First-principles data

crystal; case; functional; remark; result
the gas-phase oxidative addition Ru(CO)3 + GeH4 → RuH(GeH3)(CO)3; -; CCSD(T)//ωB97X-D3(BJ); "the same calculation in ωB97M-V missed its lab check on activation energies; its basis overbinds saddles with such heavy atoms, so the barrier is probably too low"; 298 K enthalpy of the transition structure for elementary step 2 of 2 on the singlet PES relative to infinitely separated reactants -135.5 kJ mol⁻¹
gas-phase silylation Rh(hfac)(CO)2 + SiHCl3 → Rh(SiCl3)(CO)2 + Hhfac; Hhfac: hexafluoroacetylacetone (enol), hfac: hexafluoroacetylacetonate; PW6B95-D3(BJ)//ωB97X-D3(BJ); not checked against measurements; 298 K enthalpy of the transition structure for elementary step 2 of 2 on the singlet PES relative to infinitely separated reactants 94.2 kJ mol⁻¹
gas-phase ligand exchange Pt(MeCp)(CH3)3 + Al(C2H5)3 → Pt(C2H5)(MeCp)(CH3)2 + Al(C2H5)2(CH3); -; r²SCAN-D4//ωB97X-D3(BJ); "not checked against measurements; a lower saddle may exist"; 298 K enthalpy of the transition structure for elementary step 1 of 2 on the singlet PES relative to infinitely separated reactants 47.7 kJ mol⁻¹
gas-phase ligand exchange Ni(EtCp)2 + AlCl3 → Ni(EtCp)Cl + Al(EtCp)Cl2; -; PW6B95-D3(BJ)//ωB97X-D3(BJ); not checked against measurements; relative enthalpy of the triplet transition state for step 1 of 2 at 298 K (separated reactants = 0) -46.0 kJ mol⁻¹
homogeneous gas reaction in which IrCl(CO)3 and Si2H6 swap ligands to yield IrH(CO)3 and SiH3SiH2Cl; -; r²SCAN-D4//ωB97X-D3(BJ); not checked against measurements; 298 K enthalpy of the transition structure for elementary step 1 of 2 on the singlet PES relative to infinitely separated reactants 23.4 kJ mol⁻¹
gas-phase reaction Ru(C2H5)Cp(CO)2 + HOSiH2OSiH2OH → Ru(OSiH2OSiH2OH)Cp(CO)2 + C2H6; "path: proton relay through the neighboring OH; second reactant: a molecular model of a pair of neighbouring silanols; surface modeled: silica"; PW6B95-D3(BJ)//ωB97X-D3(BJ); "not checked against measurements; DFT didn't confirm the whole path; the direct proton transfer may be lower"; 298 K enthalpy of the transition structure for elementary step 1 of 2 on the singlet PES relative to infinitely separated reactants 117.1 kJ mol⁻¹
gas-phase reaction Ru(C2H5)Cp(CO)2 + Si(OH)(OSiH3)3 → Ru(OSi(OSiH3)3)Cp(CO)2 + C2H6; "second reactant: a molecular model of a lone silanol; surface modeled: silica"; ωB97M-V//ωB97X-D3(BJ); "not checked against measurements; a lower saddle may exist"; 298 K enthalpy of the transition structure for elementary step 1 of 2 on the singlet PES relative to infinitely separated reactants 111.8 kJ mol⁻¹
homogeneous gas reaction in which InF3 and SiCl4 swap ligands to yield InClF2 and SiCl3F; -; ωB97M-V//ωB97X-D3(BJ); "not checked against measurements; part of the path wasn't followed, so the barrier may be higher"; 298 K enthalpy of the transition structure on the singlet PES relative to infinitely separated reactants -26.8 kJ mol⁻¹
the gas-phase ligand exchange BBr3 + TiCl4 → BBr2Cl + TiBrCl3; -; ωB97M-V//ωB97X-D3(BJ); not checked against measurements; 298 K enthalpy of the transition structure for elementary step 2 of 2 on the singlet PES relative to infinitely separated reactants 25.0 kJ mol⁻¹
gas-phase ligand exchange Sc(Me-amd)Cp2 + BH3 → ScHCp2 + BH2N(C(CH3)(NCH3))(CH3); Me-amd: N,N'-dimethylacetamidinate; PW6B95-D3(BJ)//ωB97X-D3(BJ); not checked against measurements; 298 K enthalpy of the transition structure for elementary step 2 of 2 on the singlet PES relative to infinitely separated reactants 34.9 kJ mol⁻¹
the gas-phase ligand exchange TaH3Cp2 + AlCl3 → TaH3CpCl + AlCpCl2; -; PBE0-D3(BJ)//ωB97X-D3(BJ); not checked against measurements; 298 K enthalpy of the transition structure for elementary step 1 of 2 on the singlet PES relative to infinitely separated reactants 74.0 kJ mol⁻¹
gas-phase proton-transfer reaction Rh(CH2CHCH2)(CO)2 + PH3 → Rh(PH2)(CO)2 + CH3CHCH2; -; PBE0-D3(BJ)//ωB97X-D3(BJ); the same calculation in ωB97M-V missed its lab check on activation energies; 298 K enthalpy of the transition structure for elementary step 2 of 2 on the singlet PES relative to infinitely separated reactants 74.8 kJ mol⁻¹
gas-phase oxidative addition Ru(acac)2(CO) + N2H4 → Ru(acac)2(NH2)2(CO); acac: acetylacetonate; PW6B95-D3(BJ)//ωB97X-D3(BJ); "the same calculation in ωB97M-V missed its lab check on activation energies; spin-contaminated"; 298 K enthalpy of the transition structure for elementary step 2 of 2 on the singlet PES relative to infinitely separated reactants 114.0 kJ mol⁻¹
gas-phase ligand exchange Ir(acac)(cod) + AlCl3 → Ir(cod)Cl + Al(acac)Cl2; acac: acetylacetonate, cod: 1,5-cyclooctadiene; PW6B95-D3(BJ)//ωB97X-D3(BJ); "not checked against measurements; a lower saddle may exist"; 298 K enthalpy of the transition structure for elementary step 1 of 2 on the singlet PES relative to infinitely separated reactants -23.3 kJ mol⁻¹
gas-phase protolysis Ti(CH3)2Cp2 + HI → Ti(CH3)Cp2I + CH4; -; r²SCAN-D4//ωB97X-D3(BJ); the same calculation in ωB97M-V missed its lab check on activation energies; 298 K enthalpy of the transition structure for elementary step 2 of 2 on the singlet PES relative to infinitely separated reactants -54.9 kJ mol⁻¹
homogeneous gas reaction in which PtF6 and SiH2Cl2 swap ligands to yield PtClF5 and SiH2ClF; -; PBE0-D3(BJ)//ωB97X-D3(BJ); "not checked against measurements; a lower saddle may exist; strong spin-orbit coupling is left out"; relative enthalpy of the triplet transition state for step 2 of 2 at 298 K (separated reactants = 0) -27.3 kJ mol⁻¹